{"formula": "Cu3AlGa2Te6", "sg": "Cm", "case": "Cm order with 40% unlike pairs", "xc": "HSE06 hybrid DFT", "remark": "doubtful: it includes the strain energy of another functional's geometry", "energy relative to the P31m order [meV/atom]": -15.55}